Computed values

Within PET-OMat-S (machine-learned potential), GaAlN2 (space group #156) (ordered P3m1 structure with 50% unlike-atom pairs) is found to have a relative energy taking the P3m1 atomic ordering with 17% unlike-species pairs as zero of 1.064 meV per atom.